First-principles data

Formula; System; Theory; Remark; Result
6-layer WS2 film with layer sequence AbA CaC AbA BcB AbA BcB; site order: bottom to top, uppercase = anion; optB86b-vdW; not checked against measurements; "lattice parameter fixed to that of the isolated monolayer 3.168 angstrom; potential step ΔV (upper minus lower vacuum) -57.7 mV; out-of-plane polarization P_2D (positive upward) -0.511 pC/m"
two-layer MoSSe stack with atomic planes S, Mo, Se, Se, Mo, S from bottom to top, under interlayer sliding from AbA BcB into AbA CaC stacking; anion sites in capitals, lowest plane first, at a biaxial strain of +4%; r2SCAN+rVV10; not checked against measurements; "a (fixed at the monolayer value for the given strain) 3.365 angstrom; absolute electrostatic potential step across an isolated MoSSe layer on this lattice 0.704 V; change in electrostatic potential difference across the slab (vacuum above minus vacuum below) 99.5 mV; switchable 2D sheet polarization (half the size of the change in dipole per area normal to the plane) 0.440 pC/m; interlayer binding energy Eb 20.29 meV Å⁻²; sliding barrier ΔE 16.09 meV per unit cell"
parallel CdCl2-on-HfSe2 heterobilayer sliding from the AbC AbC to the AbC BcA configuration; stacking notation starts at the bottom, capitals mark anions, common in-plane lattice imposed on the layers; rev-vdW-DF2; not checked against measurements; "unit-cell parameter 3.766 angstrom; change in electrostatic potential difference across the slab (vacuum above minus vacuum below) -37.1 mV; switchable 2D sheet polarization (half the size of the change in dipole per area normal to the plane) 0.164 pC/m"
two-layer WSSe stack with atomic planes Se, W, S, S, W, Se from bottom to top, under interlayer sliding from AbA BcB into AbA CaC stacking; anion sites in capitals, lowest plane first, at a biaxial strain of -2%; optB86b-vdW; not checked against measurements; "a (fixed at the monolayer value for the given strain) 3.167 angstrom; change in electrostatic potential difference across the slab (vacuum above minus vacuum below) 125.5 mV; switchable 2D sheet polarization (half the size of the change in dipole per area normal to the plane) 0.556 pC/m; C11 component of the monolayer's 2D stiffness tensor 161.3 N/m; C12 component of the monolayer's 2D stiffness tensor 30.4 N/m"
SnSSe/ZrS2 heterobilayer (SnSSe on top, ordered S-Sn-Se from the bottom) under interlayer sliding from AbC AbC to AbC BcA stacking; stacking notation starts at the bottom, capitals mark anions, common in-plane lattice imposed on the layers; optB86b-vdW; not checked against measurements; "unit-cell parameter 3.700 angstrom; change in electrostatic potential difference across the slab (vacuum above minus vacuum below) -9.3 mV; switchable 2D sheet polarization (half the size of the change in dipole per area normal to the plane) 0.041 pC/m"
a bilayer of GaSe-type In2SeTe (Te-In-In-Se from the bottom) on GaSe-type In2SeTe (Se-In-In-Te from the bottom) sliding from AbbA BccB to AbbA CaaC stacking; sites lettered from the bottom, anions in capitals; r2SCAN+rVV10; not checked against measurements; "lattice parameter fixed to that of the isolated monolayer 4.154 angstrom; magnitude of the electrostatic potential step across a lone GaSe-type In2SeTe layer on this lattice 0.290 V; change in electrostatic potential difference across the slab (vacuum above minus vacuum below) 55.4 mV; switchable 2D sheet polarization (half the size of the change in dipole per area normal to the plane) 0.245 pC/m; interlayer binding energy Eb 14.64 meV Å⁻²; sliding barrier ΔE 18.95 meV per unit cell"
bilayer of GaSe-type GaInS2 (S-In-Ga-S from the bottom) on SnS2 sliding from AbC AccA to AbC BaaB stacking; stacking notation starts at the bottom, capitals mark anions, common in-plane lattice imposed on the layers; rev-vdW-DF2; not checked against measurements; "unit-cell parameter 3.705 angstrom; change in electrostatic potential difference across the slab (vacuum above minus vacuum below) -47.7 mV; switchable 2D sheet polarization (half the size of the change in dipole per area normal to the plane) 0.211 pC/m; τ_max out of AbC AccA stacking 354 MPa"
parallel GaSe bilayer along the AbbA BccB → AbbA CaaC sliding path; P = 2 GPa along the layer normal, ABC notation starting at the bottom, uppercase for anion sites; rev-vdW-DF2; not checked against measurements; "lattice parameter fixed to that of the isolated monolayer 3.783 angstrom; change in electrostatic potential difference across the slab (vacuum above minus vacuum below) 81.5 mV; switchable 2D sheet polarization (half the size of the change in dipole per area normal to the plane) 0.361 pC/m; C11 component of the monolayer's 2D stiffness tensor 72.4 N/m; C12 component of the monolayer's 2D stiffness tensor 16.2 N/m"